{"formula": "Y4Fe4BC3", "sg": "I4mm", "xc": "r2SCAN", "density of states within about 0.4 eV of the Fermi level [states/eV per atom]": 0.838, "highest zone-centre vibration of the computed cell [cm⁻¹]": 595.2, "energy of mixing from YFeB and YFeC in the P4/nmm structure [meV/atom]": 15.23}